Within r2SCAN with HSE06 band edges, H at an interstitial site (H$_\text{i}$) in CuCaSF [P4/nmm, tetragonal] (at the defect's most favorable μ limit) is found to have a formation energy with Fermi level at valence band top (charge +1) of 1.23 eV, a formation energy with Fermi level at valence band top (charge 0) of 2.44 eV and a formation energy with Fermi level at valence band top (charge -1) of 4.01 eV.
Within r2SCAN with HSE06 band edges, an In monovacancy (V$_\text{In}$) in InZn$_{3}$CuS$_{5}$ [P1, triclinic] (Wyckoff site 1a, (x, y, z) = (0.5, 0.06, 0.8), atomic chemical potentials minimizing the defect formation energy) (remark: further charges may be stable) is found to have a formation energy with Fermi level at valence band top (charge +1) of 2.40 eV, a formation energy with Fermi level at valence band top (charge 0) of 3.19 eV, a formation energy with Fermi level at valence band top (charge -1) of 3.46 eV, a formation energy with Fermi level at valence band top (charge -2) of 3.94 eV and a formation energy with Fermi level at valence band top (charge -3) of 5.63 eV.
A Mg-for-In substitution (Mg$_\text{In}$) in Al$_{4}$InSb$_{5}$ [Imm2, orthorhombic] (at the defect's most favorable μ limit) was studied in r2SCAN+rVV10 with HSE06 band edges, where its formation energy with Fermi level at valence band top (charge 0) equals 0.80 eV and its formation energy with Fermi level at valence band top (charge -1) equals 0.83 eV.
A N-for-Se substitution (N$_\text{Se}$) in ZnMg$_{4}$Se$_{5}$ [R3m, rhombohedral] (Wyckoff site 3a, (x, y, z) = (0, 0, 0.75), atomic chemical potentials minimizing the defect formation energy) was studied in r2SCAN+rVV10 with HSE06 band edges (remark: further charges may be stable), where its formation energy with Fermi level at valence band top (charge +2) equals 2.72 eV, its formation energy with Fermi level at valence band top (charge +1) equals 2.73 eV, its formation energy with Fermi level at valence band top (charge 0) equals 2.42 eV and its formation energy with Fermi level at valence band top (charge -1) equals 3.16 eV.
Within r2SCAN+rVV10 with HSE06 band edges, an O-for-As substitution (O$_\text{As}$) in Sr$_{3}$Si$_{2}$As$_{4}$ [C2/c, monoclinic] (8f (0.24, 0.43, 0.25), growth conditions giving the lowest defect formation energy) is found to have a formation energy with Fermi level at valence band top (charge +1) of 0.72 eV, a formation energy with Fermi level at valence band top (charge 0) of 2.18 eV and a formation energy with Fermi level at valence band top (charge -1) of 3.99 eV.
Within r2SCAN with HSE06 band edges, a K-for-Ba substitution (K$_\text{Ba}$) in Ba$_{2}$P$_{2}$TeO$_{9}$ [P-1, triclinic] (Wyckoff 2i, x = 0.37, y = 0.81, z = 0.42, growth conditions giving the defect its lowest formation energy) (remark: further charges may be stable) is found to have a formation energy with Fermi level at valence band top (charge 0) of 0.95 eV and a formation energy with Fermi level at valence band top (charge -1) of 2.44 eV.
Within r2SCAN with HSE06 band edges, a F-for-O substitution (F$_\text{O}$) in Al$_{10}$ZnO$_{16}$ [R3m, rhombohedral] (Wyckoff site 9b, x = 0.17, y = 0.83, z = 0.76, growth conditions minimizing the defect formation energy) (remark: further charges may be stable) is found to have a formation energy with Fermi level at valence band top (charge +1) of -2.87 eV and a formation energy with Fermi level at valence band top (charge -1) of 10.21 eV.
Si on Al's site in Ca3AlN3 [P21/c] (in the growth that favours it most) was studied in r2SCAN with HSE06 band edges (remark: further charges may be stable), where its formation energy with Fermi level at valence band top (charge +1) equals -1.51 eV and its formation energy with Fermi level at valence band top (charge -1) equals 5.68 eV.
Within r2SCAN with HSE06 band edges, interstitial O (O$_\text{i}$) in SnGeO$_{4}$ [I4$_{1}$md, tetragonal] (at the defect's most favorable μ limit) (remark: further charges may be stable) is found to have a formation energy with Fermi level at valence band top (charge 0) of 3.65 eV, a formation energy with Fermi level at valence band top (charge -1) of 7.09 eV and a formation energy with Fermi level at valence band top (charge -2) of 10.43 eV.
Within r2SCAN+rVV10 with HSE06 band edges, Sn on Bi's site in Ca2Bi2Se5 [P-3m1] (in the growth that favours it most) is found to have a formation energy with Fermi level at valence band top (charge +1) of -0.01 eV, a formation energy with Fermi level at valence band top (charge 0) of 0.48 eV and a formation energy with Fermi level at valence band top (charge -1) of 1.12 eV.
An Al monovacancy (V$_\text{Al}$) in Al$_{2}$Ag$_{2}$Te$_{3}$Se [C2, monoclinic] (at the defect's most favorable μ limit) was studied in r2SCAN+rVV10 with HSE06 band edges (remark: further charges may be stable), where its formation energy with Fermi level at valence band top (charge +3) equals 2.33 eV, its formation energy with Fermi level at valence band top (charge +2) equals 2.31 eV, its formation energy with Fermi level at valence band top (charge +1) equals 2.10 eV, its formation energy with Fermi level at valence band top (charge -1) equals 2.63 eV and its formation energy with Fermi level at valence band top (charge -3) equals 4.91 eV.
Interstitial O (O$_\text{i}$) in gamma-bismuth tungstate (at the defect's most favorable μ limit) was studied in r2SCAN with HSE06 band edges, where its formation energy with Fermi level at valence band top (charge +2) equals 0.80 eV, its formation energy with Fermi level at valence band top (charge +1) equals 1.57 eV, its formation energy with Fermi level at valence band top (charge 0) equals 2.74 eV, its formation energy with Fermi level at valence band top (charge -1) equals 4.59 eV and its formation energy with Fermi level at valence band top (charge -2) equals 6.11 eV.
Within r2SCAN+rVV10 with HSE06 band edges, a Se monovacancy (V$_\text{Se}$) in ZnTbCsSe$_{3}$ [Cmcm, orthorhombic] (8f (0, 0.38, 0.56), growth conditions giving the lowest defect formation energy) (remark: further charges may be stable) is found to have a formation energy with Fermi level at valence band top (charge +2) of -0.72 eV, a formation energy with Fermi level at valence band top (charge +1) of 0.40 eV and a formation energy with Fermi level at valence band top (charge 0) of 1.63 eV.
H at an interstitial site (H$_\text{i}$) in Sc$_{2}$O$_{2}$S (scandium oxysulfide) [P6$_{3}$/mmc, hexagonal] (at the defect's most favorable μ limit) was studied in r2SCAN with HSE06 band edges, where its formation energy with Fermi level at valence band top (charge +1) equals 0.34 eV and its formation energy with Fermi level at valence band top (charge -1) equals 3.72 eV.
Within r2SCAN with HSE06 band edges, a S monovacancy (V$_\text{S}$) in AgInS$_{2}$ (silver indium sulfide) [R-3m, rhombohedral] (at the defect's most favorable μ limit) (remark: further charges may be stable) is found to have a formation energy with Fermi level at valence band top (charge +2) of -0.09 eV, a formation energy with Fermi level at valence band top (charge +1) of 0.78 eV and a formation energy with Fermi level at valence band top (charge 0) of 1.65 eV.
A K-for-Ba substitution (K$_\text{Ba}$) in rock-salt barium telluride (at the defect's most favorable μ limit) was studied in r2SCAN+rVV10 with HSE06 band edges (remark: further charges may be stable), where its formation energy with Fermi level at valence band top (charge +1) equals 1.56 eV, its formation energy with Fermi level at valence band top (charge 0) equals 0.96 eV and its formation energy with Fermi level at valence band top (charge -1) equals 1.16 eV.